Computed values

(Zn, V) co-doped layered hexagonal AlN with 16.7% Zn and 8.33% V on the cation sites, layers held flat (zero stress, one Al₃₆Zn₈V₄N₄₈ special quasirandom structure (SQS)) was studied in LDA (remark: not checked against measurements; a structure has almost no gap, so the k-mesh may be too coarse), where its energy relative to the wurtzite phase equals 185.0 meV per formula unit. rock salt GaN with Mg on 33.3% of the cation sites and Nb on 16.7% of the cation sites (stress-free, one quasi-random Ga24Mg16Nb8N48 cell) was studied in LDA (remark: the same calculation in r2SCAN+rVV10 missed its lab check), where its energy relative to the wurtzite phase equals 182.8 meV per formula unit. rock salt ZnO with uncompensated vacancies on 2.08% of the O sites (fully relaxed Zn₄₈O₄₇ supercell) was studied in r²SCAN+rVV10 (remark: this method missed its lab check), where its energy relative to the wurtzite phase equals 165.1 meV per formula unit. Within r2SCAN, Sc-substituted AlN in the layered hexagonal phase, kept flat, with Sc at 27.1% cation-site occupancy (zero stress, one Al₃₅Sc₁₃N₄₈ special quasirandom structure (SQS)) (remark: not checked against measurements) is found to have an energy relative to the wurtzite phase of 111.3 meV per formula unit. rock salt-type GaN:Er (41.7% of cations) (zero stress, one Ga₂₈Er₂₀N₄₈ special quasirandom structure (SQS)) was studied in r2SCAN (remark: the same calculation in r2SCAN+rVV10 missed its lab check), where its energy relative to the wurtzite phase equals 344.4 meV per formula unit. Within r²SCAN+rVV10, zinc-blende-type AlN alloyed with Ca and Ti at cation fractions of 16.7% and 16.7%, respectively (zero stress, one Al₃₂Ca₈Ti₈N₄₈ special quasirandom structure (SQS)) (remark: not checked against measurements) is found to have an energy relative to the wurtzite phase of 77.8 meV per formula unit. Within r²SCAN+rVV10, zinc blende GaN with Mg on 4.17% of the cation sites and Si on 4.17% of the cation sites (stress-free, one quasi-random Ga44Mg2Si2N48 cell) (remark: not checked against measurements) is found to have an energy relative to the wurtzite phase of 21.2 meV per formula unit. zinc blende GaN with Zn on 8.33% of the cation sites and Hf on 8.33% of the cation sites (stress-free, one quasi-random Ga40Zn4Hf4N48 cell) was studied in LDA (remark: not checked against measurements), where its energy relative to the wurtzite phase equals 3.9 meV per formula unit. silicon-doped zinc blende GaN, 6.25% of cation sites, with vacancy compensation on 2.08% of cation sites (zero stress, one Ga₄₄Si₃N₄₈ special quasirandom structure (SQS)) was studied in r2SCAN (remark: not checked against measurements), where its energy relative to the wurtzite phase equals 20.3 meV per formula unit. Within HSE06 on r²SCAN+rVV10 geometries, Ca/Hf co-doped rocksalt AlN with 25% Ca and 25% Hf on the cation sites (zero stress, one Al₂₄Ca₁₂Hf₁₂N₄₈ special quasirandom structure (SQS)) (remark: the same calculation in r2SCAN+rVV10 missed its lab check) is found to have an energy relative to the wurtzite phase of 93.8 meV per formula unit. Within PBEsol, the planar-constrained layered hexagonal phase of Al₀.₆₇Sc₀.₃₃N with 2.08% of the cations replaced by Ca and 2.08% of the anions by O (zero stress, one Al₃₁Sc₁₆CaN₄₇O special quasirandom structure (SQS)) (remark: not checked against measurements) is found to have an energy relative to the wurtzite phase of 45.1 meV per formula unit. zinc blende Zn0.67Mg0.33O with Ti on 2.08% of the cation sites and compensating vacancies on 2.08% of the cation sites (stress-free, one quasi-random Zn30Mg16TiO48 cell) was studied in r²SCAN+rVV10 (remark: not checked against measurements), where its energy relative to the wurtzite phase equals 33.3 meV per formula unit. zinc-blende-type AlN alloyed with B and Y at cation fractions of 16.7% and 16.7%, respectively (zero stress, one Al₃₂B₈Y₈N₄₈ special quasirandom structure (SQS)) was studied in PBEsol (remark: not checked against measurements), where its energy relative to the wurtzite phase equals 54.9 meV per formula unit. the planar-constrained layered hexagonal phase of GaN with 2.08% of the cations replaced by Mg and 2.08% of the anions by O (zero stress, one Ga₄₇MgN₄₇O special quasirandom structure (SQS)) was studied in LDA (remark: not checked against measurements), where its energy relative to the wurtzite phase equals 464.7 meV per formula unit. the planar-constrained layered hexagonal phase of Al₀.₇₅Sc₀.₂₅N with 4.17% of the cations replaced by Be and 4.17% of the anions by O (zero stress, one Al₃₄Sc₁₂Be₂N₄₆O₂ special quasirandom structure (SQS)) was studied in LDA (remark: not checked against measurements), where its energy relative to the wurtzite phase equals 76.1 meV per formula unit. strontium-doped zinc blende ZnO, 25 at.% on the cation sublattice (zero stress, one Zn₃₆Sr₁₂O₄₈ special quasirandom structure (SQS)) was studied in PBEsol (remark: not checked against measurements), where its energy relative to the wurtzite phase equals 43.7 meV per formula unit. Within r2SCAN, scandium-doped zinc blende GaN, 41.7 at.% on the cation sublattice (zero stress, one Ga₂₈Sc₂₀N₄₈ special quasirandom structure (SQS)) (remark: not checked against measurements) is found to have an energy relative to the wurtzite phase of 94.9 meV per formula unit. Within PBEsol, erbium-doped zinc blende GaN, 4.17 at.% on the cation sublattice (zero stress, one Ga₄₆Er₂N₄₈ special quasirandom structure (SQS)) (remark: not checked against measurements) is found to have an energy relative to the wurtzite phase of 17.1 meV per formula unit. Within HSE06 on r²SCAN+rVV10 geometries, zinc blende GaN with Mg on 16.7% of the cation sites and Nb on 8.33% of the cation sites (stress-free, one quasi-random Ga36Mg8Nb4N48 cell) (remark: not checked against measurements) is found to have an energy relative to the wurtzite phase of 86.0 meV per formula unit. Within PBEsol, (Ca, Ge) co-doped layered hexagonal AlN with 12.5% Ca and 12.5% Ge on the cation sites, layers held flat (zero stress, one Al₃₆Ca₆Ge₆N₄₈ special quasirandom structure (SQS)) (remark: not checked against measurements) is found to have an energy relative to the wurtzite phase of 226.6 meV per formula unit. rock salt-type Al₀.₈₃Sc₀.₁₇N:Gd (8.33% of cations) (zero stress, one Al₃₆Sc₈Gd₄N₄₈ special quasirandom structure (SQS)) was studied in r²SCAN+rVV10 (remark: this method missed its lab check), where its energy relative to the wurtzite phase equals 266.0 meV per formula unit. Zn/Nb co-doped rocksalt GaN with 25% Zn and 12.5% Nb on the cation sites (zero stress, one Ga₃₀Zn₁₂Nb₆N₄₈ special quasirandom structure (SQS)) was studied in LDA (remark: the same calculation in r2SCAN+rVV10 missed its lab check), where its energy relative to the wurtzite phase equals 568.0 meV per formula unit. Within r²SCAN+rVV10, zinc blende AlN with Mg on 4.17% of the cation sites and V on 2.08% of the cation sites (stress-free, one quasi-random Al45Mg2VN48 cell) (remark: not checked against measurements) is found to have an energy relative to the wurtzite phase of 59.6 meV per formula unit. Within HSE06 on r²SCAN+rVV10 geometries, zinc blende GaN with Sc on 33.3% of the cation sites (stress-free, one quasi-random Ga32Sc16N48 cell) (remark: not checked against measurements) is found to have an energy relative to the wurtzite phase of 62.4 meV per formula unit.